1. monoclinic WSrO₄ (C2/c, #15), substitutional Lu on the Sr site (LuSr), on 1 of 4 sublattice sites: WC (remark: doubtful: it includes the strain energy of another functional's geometry) energy of substitution 1.1 eV
2. trigonal Sn₅Ge₇ (P3, #143), substitutional Ga on the Sn site (GaSn) (next to 1 Ge and 3 Sn), on 1 of 15 sublattice sites: hybrid DFT (HSE06) energy of substitution 0.0 eV
3. monoclinic Ni₃Pt₄CoSi₈ (Pm, #6), substitutional Fe on the Pt site (FePt) (site 1 of 4), on 1 of 8 sublattice sites: DFT (r2SCAN) energy of substitution 1.1 eV
4. tetragonal Hf₅Te₄ (I4/m, #87), substitutional Ca on the Hf site (CaHf) (13-fold site), on 1 of 15 sublattice sites: DFT (PBEsol) energy of substitution 0.2 eV